glassy InGaZnO4, Zn atom (bonded to 5 O; 3.92 Å from the defect) at an O vacancy holding one H (charge -1; as H on metal; the missing O was bonded to 1 In and 3 Zn; nearest metals In at 1.4 Å, Zn at 2.2 Å, Zn at 2.4 Å, Zn at 3.0 Å and In at 3.2 Å) by r2SCAN meta-GGA (remark: such values missed their lab check; a learned potential made the glass; metals trap two of the electrons, and in HSE06 such forms are almost never as stable as charge +1; includes a lasting rearrangement of the glass) => quadrupole coupling C_Q of ⁶⁷Zn 25.9 MHz, field-gradient asymmetry η 0.62